First-principles data

Q: What does DFT (r2SCAN) give for B segregated to the coincidence interface between Rh(111) and TiN(001) (lowest-energy interstitial position, area per solute 1.00 nm², commensurate at 16:11 surface cells, twist angle of 4.3°, in-plane strains of 2.4% and -0.8% in TiN) (remark: not checked against measurements; an idealized interface, with no sites tried inside the TiN)?
A: The E_seg relative to an interstitial site in bulk Rh (negative if bound) is -1.05 eV.

Task: estimate the DFT (r2SCAN) result for sigma-5 (310)[001] symmetric tilt grain boundary in fcc Rh with C impurity (solute swapped for a Rh atom 1.0 Å from the plane of the boundary, one per 0.91 nm² of boundary area) (remark: this method missed its lab check; the solute relaxes over 1 Å off that site).
Answer: E_seg relative to an interstitial site in bulk Rh (negative if bound) 0.03 eV

Task: estimate the r2SCAN+rVV10 result for the Rh(111)/double-layer graphene coincidence interface containing O (most stable interstitial site, one solute atom per 0.81 nm², matched at 13:16 surface cells, rotated by 13.9°, graphene strained by -1.6% and -1.6%) (remark: not checked against measurements; an idealized interface, with no sites tried inside the graphene).
Answer: E_seg relative to an interstitial site in bulk Rh (negative if bound) -3.02 eV

Q: What does DFT (r2SCAN) give for O at the coincidence interface of Rh(111) with Si-terminated 3C-SiC(111) (substituting on the most open Rh site, one solute atom per 0.75 nm², matched at 4:3 surface cells, rotated by 30°, SiC strained by 0.7% and 0.7%) (remark: not checked against measurements; an idealized interface, with no sites tried inside the SiC; the solute relaxes over 1 Å off that site)?
A: The E_seg relative to an interstitial site in bulk Rh (negative if bound) is -1.93 eV.

Task: estimate the DFT (r2SCAN) result for H at the Rh(111)/β-Si3N4(0001) coincidence interface (lowest-energy interstitial position, area per solute 1.56 nm², commensurate at 25:3 surface cells, twist angle of 30°, in-plane strains of 2% and 2% in Si3N4) (remark: not checked against measurements; an idealized interface, with no sites tried inside the Si3N4).
Answer: E_seg relative to an interstitial site in bulk Rh (negative if bound) -0.74 eV

Q: What does DFT (r2SCAN) give for N at the coincidence interface of Rh(111) with N-terminated wurtzite AlN(000-1) (lowest-energy interstitial position, area per solute 0.75 nm², commensurate at 4:3 surface cells, twist angle of 30°, in-plane strains of -0.1% and -0.1% in AlN) (remark: not checked against measurements; an idealized interface, with no sites tried inside the AlN)?
A: The E_seg relative to an interstitial site in bulk Rh (negative if bound) is -0.39 eV.